Calculated properties

## GaAlSb<sub>2</sub> (P-4m2, No. 115), Hf substitutional on Ga, ordered alloy
DD-RSH-CAM results
remark: this method missed its lab check
maximum stable charge state: 1 e
lowest stable charge state: 0.00 e

## InAlP<sub>2</sub> (P-4m2, No. 115), Bi substitutional on Al
r2SCAN with HSE06 band edges results
maximum stable charge state: 2 e
lowest stable charge state: 0.00 e